crystal & case & theory & log10(k$_f$/s⁻¹) at 200 °C & log10(k$_f$/s⁻¹) at 300 °C & log10(k$_f$/s⁻¹) at 400 °C & log10 of the reverse rate coefficient in s⁻¹ per surface site at 300 °C, for unit coverages of the reacting species & log10 of the reactive sticking probability at 300 °C, assuming no blocking by the layer \\
\hline
the reaction CO* → C* + O* on Ir(111) precovered with 3.9 CO per nm² & 1.03 nm² cell & harmonic transition-state theory on RPBE//rev-vdW-DF2 & -24.3 & -18.0 & -13.5 & -3.2 & -22.1 \\